Simulation summary

HSE12s+SOC run on tantalum molybdenum tungsten boride TaMo3W4B4 [No. 38] finished: electronic DOS in a window of about ±0.4 eV centered on the Fermi energy = 0.402 states/eV per atom
PBEsol run on Ta3S4 [P63/m], Cl substituting for S (6-fold site), 1 in 16 finished: substitution energy = 1.67 eV
SevenNet-0 (machine-learned potential) run on TiGeO4 [No. 8], neutral H_{i}, 36-atom cell, from the pure elements finished: ΔE_f = -0.48 eV
r2SCAN run on MgCu2SiS4 [Pmn21] finished: harmonic average of the effective mass of holes over crystal directions = 0.920 m₀
N12-SX run on rubidium cadmium zinc oxide Rb2CdZn2O4 [No. 12] finished: theoretical direct band gap = 2.583 eV
TASK run on AgBO2(100) surface [No. 15], 8.7 Å film finished: conduction band minimum below the vacuum level = 3.72 eV
DD-r²SCANH run on sodium lanthanum niobium oxide NaLa2NbO6 [No. 146] finished: theoretical widest band gap in the vicinity of the Fermi level = 6.326 eV, theoretical E_gap (HOMO-LUMO) = 6.326 eV
HSE12 run on Al4Ga3BN8 [No. 8], In_{Ga} (site 2 of 2), 1 in 12 (remark: doubtful: the cell isn't fully relaxed) finished: theoretical widest band gap in the vicinity of the Fermi level = 4.612 eV, theoretical E_gap (HOMO-LUMO) = 4.612 eV
PET-OMat-S (machine-learned potential) run on Sc3TiNi3Pd intermetallic [No. 15] finished: transverse sound velocity v_t of the polycrystalline aggregate = 2.437 km/s, Debye characteristic temperature from elastic data = 324.6 K
HISS run on monoclinic ZrO2 [P21/c], (110) surface, 10.9 Å film finished: ionization potential = 7.44 eV
r2SCAN run on V2Ru3 intermetallic [No. 139], Ti_{V}, 1 in 10 finished: substitution energy = -0.75 eV
r²SCAN+D3(BJ) run on PtTiSTe3 [No. 156], neutral Vac_{S}, 24-atom cell finished: electronic DOS in a window of about ±0.4 eV centered on the Fermi energy = 0.329 states/eV per atom, spin polarization near E_F = 35.42 %, total spin moment m_s of the cell = 2.337 μ_B, largest on-site spin moment = 0.722 μ_B
HSE06 run on NbGaF6 [Fm-3m], (001) surface, 4.5 Å film finished: ionization potential = 8.91 eV
LDA run on SrAu2AgZn2 intermetallic [No. 164], (11-20) surface plane, 4.5 Å film (remark: doubtful: it includes the strain energy of another functional's geometry) finished: specific surface energy = 1.33 J m-2
LDA run on Ga8Sn intermetallic [No. 139] finished: mean atomic volume = 18.5 Å³/atom
PBEsol run on CoPd [P-3m1], (10-10) surface, 6.8 Å film finished: WF = 4.92 eV
r2SCAN run on Fe5WSi4, (110) film, about 8 Å thick (on the ordered crystal's own axes), with Os for the outermost Fe finished: WF = 4.91 eV
r²SCAN+D3(BJ) run on Zr4O4TeS3 [No. 107] (remark: doubtful: the cell and its end members may not have kept one structure) finished: ΔE_mix vs. P4/nmm ZrOTe and P4/nmm ZrOS = 70.88 meV atom⁻¹
r2SCAN run on Y5Ir3 intermetallic [No. 9], neutral Vac_{Ir} (10-fold site), 32-atom cell, Y-rich finished: ΔE_f = 0.54 eV
PET-OMAD-S (machine-learned potential) run on BaLa3 [P4/mmm], (110) surface, 10.5 Å film finished: specific surface energy = 0.37 J m-2
TASK run on Nb2Ta2CN3 [No. 164] finished: electronic DOS in a window of about ±0.2 eV centered on the Fermi energy = 0.349 states/eV per atom
HSE06 run on γ-CuTi-type AgTi, W_{Ag}, 1 in 16 finished: electronic DOS in a window of about ±0.4 eV centered on the Fermi energy = 0.385 states/eV per atom
LDA run on calcium zirconium oxide CaZrO3 [No. 63], (010) surface plane, 5.2 Å film finished: theoretical direct band gap = 1.943 eV
HSE06 run on ScZr5Ru4 intermetallic [No. 123], (101) surface plane, 12.7 Å film (remark: doubtful: it includes the strain energy of another functional's geometry) finished: specific surface energy = 2.24 J m-2